Simulation summary

According to harmonic phonons in HSE06 (with PBEsol+U's Born charges), Y3VO6 [Cmc2_1, no. 36] (element: O) has a HSE06 rms displacement of O along one axis at 0 K of 0.0558 Å and a HSE06 rms displacement of O along one axis at 298 K of 0.08 Å. At the harmonic phonons in HSE06 (as a correction to r²SCAN's) level, YVO4 (yttrium orthovanadate) [I4_1/amd, no. 141] (element: O) shows a HSE06 rms displacement of O along one axis at 0 K of 0.0601 Å and a HSE06 rms displacement of O along one axis at 298 K of 0.094 Å.